Formula & System & Theory & Remark & Solute segregation energy, referenced to a substitutional site in bulk Cu (negative values favour segregation) [eV] \\
\hline
Sb-doped Cu Σ5 (310)[001] symmetric tilt grain boundary (fcc) & X_Cu substitutional at the GB, distance to GB plane 1.1 Å, one X atom per 0.81 nm² & r2SCAN meta-GGA & this method missed its lab check & -0.61 \\